Simulation summary

r2SCAN+rVV10 run on benzene adsorbed on Ru(0001), with a full layer of H in fcc hollows, undissociated, 0.99 molecules/nm² (remark: not checked against measurements) finished: binding energy to the surface (negative if bound) = -0.57 eV
r²SCAN run on diffusion of the Ge interstitial or interstitialcy along the Σ7 (321)[-111] symmetric tilt grain boundary in diamond-cubic Si, charge 0 (remark: not checked against measurements) finished: migration activation energy Ea,m parallel to [-111] = 1.93 eV, migration activation energy Ea,m parallel to [1-45] = 1.93 eV, minimum migration barrier over directions, relative to the bulk value = 1.48 eV, migration barrier in the easiest direction minus the bulk's, plus the segregation energy = -1.24 eV
r²SCAN run on In-Ga-Zn oxide (amorphous, 1:2:1 metal atomic ratio), O atom (neighbours Ga at 1.88 Å (which has 4 O), Zn at 2.03 Å (4 O), Zn at 2.05 Å (4 O); 3.58 Å from the defect) at an O vacancy (charge +2; the missing O was bonded to 1 In and 2 Ga; nearest metals In at 1.8 Å, Ga at 2.1 Å, Ga at 2.9 Å, Zn at 3.2 Å and Ga at 3.3 Å) (remark: such values missed their lab check; a learned potential made the glass) finished: nuclear quadrupole coupling constant C_Q of ¹⁷O = -2.53 MHz, electric-field-gradient (EFG) asymmetry η = 0.77
transition-state theory with Eckart tunneling on ωB97M-V//ωB97X-D3(BJ) run on gas-phase ligand-exchange route leading from MoO2I2 + SiH3N(CH3)2 to MoO2(N(CH3)2)I + SiH3I (remark: not checked against measurements) finished: log10(k∞/k_coll) at 100 °C = -12.2, log10(k∞/k_coll) at 200 °C = -11.1, log10(k∞/k_coll) at 300 °C = -10.3, log10(k∞/k_coll) at 400 °C = -9.8
r2SCAN+rVV10 run on an NbOI2-type monolayer of NbOCl2, at -2% strain along the halogen-bridged axis with the other axis held, relaxed from a polar start (remark: not checked against measurements) finished: minimum bond length d(Nb–O) for Nb in 6-fold coordination = 1.82 Å, max. Nb-O distance (Nb CN = 6) = 2.05 Å, minimum bond length d(Nb–Cl) for Nb in 6-fold coordination = 2.44 Å, max. Nb-Cl distance (Nb CN = 6) = 2.51 Å
r²SCAN run on tetragonal (P42/nmc) HfO2 doped with Si on 3.12% of the cation sites, plus uncompensated vacancies on 1.56% of the O sites, 0 GPa, Hf31SiO63 quasirandom supercell, single configuration (remark: not checked against measurements; the tetragonal cell has distorted in this method) finished: shortest axis of the pseudocubic unit cell = 5.050 Å, bpc (apc ≤ bpc ≤ cpc) = 5.068 Å, largest pseudocubic lattice parameter = 5.203 Å
r²SCAN run on In at the coincidence interface of Cu(111) with Ti-terminated TiN(111), one solute atom per 0.66 nm², matched at 4:3 surface cells, rotated by 30°, TiN strained by -2.4% and -2.4% (remark: not checked against measurements; an idealized interface, with no sites tried inside the TiN) finished: segregation energy at the most stable site, relative to a substitutional site in bulk Cu (negative = favorable segregation) = -0.15 eV
r2SCAN+rVV10 run on wurtzite ZnO with Mg on 66.7% of the cation sites, stress-free, one quasi-random Mg32Zn16O48 cell, uniform polarization reversal through the layered hexagonal structure finished: spontaneous polarization Ps (half the switched charge along c) = 78.3 μC cm⁻², average anion displacement relative to the cations = 1.142 Å, path-averaged effective charge of an anion = -2.01 e
ωB97M-V/C-PCM//B3LYP-D4 run on aqueous cleavage of the Si-O bond of Si(OH)2-O in the ring Si(OH)2O(Si(OH)2O) (a cluster model of strained SiO2) by HF2⁻, 3 extra explicit H2O, [etchant] = 1 M, associative pathway (remark: this method missed its lab check) finished: Δ‡G at 25 °C (greatest increase from the reactants or any preceding local minimum) = 16.9 kJ/mol, log10 of the per-bond transition state theory rate in s⁻¹ at 25 °C in 1 M etchant = 9.8
ωB97M-V//ωB97X-D3(BJ) run on the gas-phase dissociative electron attachment e⁻ + ReO3F → ReO2F⁻ + O (remark: not checked against measurements) finished: thermochemical threshold Eth(0 K) = 3.41 eV
r2SCAN+rVV10 run on bare C54-TiSi2(001), reaction Hf(NMe2)4 → Hf(NMe2)3* + NMe2* (Hf(NMe2)4 = tetrakis(dimethylamido)hafnium) at a full inhibitor layer of bis(dimethylamino)dimethylsilane (bound by SiMe2(NMe2)2 → SiC4H12N* + C2H6N*; 1.3 per nm²), less one molecule per cell,, 1.57 nm² cell (remark: the slab has a lower form) finished: Bader partial charge on the reacting Si atom in the transition-state structure = -0.90 e, Bader partial charge on the reacting Hf atom in the transition-state structure = 2.13 e, Bader partial charge on the reacting N atom in the transition-state structure = -1.21 e
RPBE on r2SCAN+rVV10 geometries run on one Sb atom on free-standing monolayer h-BN with a single B vacancy whose 3 rim atoms are replaced by O (remark: the same calculation in r2SCAN+rVV10 missed its lab check) finished: binding energy at the global-minimum site with respect to the free atom, positive if bound = -0.11 eV, transition-state energy for penetration relative to the free atom = 5.16 eV, ΔE_min (ref. adatom on pristine sheet) = 0.00 eV, energy at the through-sheet saddle point with respect to an adatom on the defect-free sheet = 5.05 eV